r2SCAN+rVV10 run on SbP5O15 in P21/m finished: hole mass (along a) = 29 m_e